Computed values

According to LDA, a neutral vacant tin site (Va_Sn) in rhombohedral GeSiCSn (R3m, no. 160) (28-site supercell) has an electronic density of states near the Fermi level (within about 0.4 eV) of 0.247 states/eV per atom.
At the LDA level, the (0001) surface of hexagonal Na3Bi (P63/mmc) (8.4 Å film) shows a work function Φ of 4.09 eV.